- TaN(001)/a-Al2O3/TaN(001) MIM structure with 4.8 added oxygen atoms per nm², mean line of the regular Ta atoms inside the electrode in a stack: PBEsol ΔSCF on r2SCAN geometries (remark: one small model of the interface; the stack has a lower, rebuilt form) difference of the Ta 4f binding energy from that of gaseous TaF5 (the solid's counted from the Fermi level, and the gas's from the vacuum level) -11.28 eV
- m-HfO2(001) between two TaN(001) contacts, Ta atom (bonded to 1 O at 2.14 Å, 5 N at 2.20 to 2.40 Å and 2 Ta at 2.74 to 2.76 Å; in the electrode's outer plane) in a stack: r2SCAN ΔSCF (remark: atoms' shifts narrowly missed their lab check; one small model of the interface; the stack has a lower, rebuilt form) difference of the Ta 4f binding energy from that of gaseous TaF5 (the solid's counted from the Fermi level, and the gas's from the vacuum level) -11.66 eV, core-level Ta 4f binding-energy shift (relative to the mean line inside the electrode) 0.28 eV
- TiN(001)/a-Ta2O5/TiN(001) MIM structure with 5.2 added oxygen atoms per nm², Ta atom (bonded to 5 O at 1.83 to 2.18 Å; 3.3 Å into the amorphous Ta2O5 from the electrode's outer plane) in a stack: LAK ΔSCF on r2SCAN geometries (remark: atoms' shifts narrowly missed their lab check; one small model of the interface; a final state screened by an electron from the metal, up to 1 eV under the poorly screened one; the oxide's binding energies are probably too high) difference of the Ta 4f binding energy from that of gaseous TaF5 (the solid's counted from the Fermi level, and the gas's from the vacuum level) -10.01 eV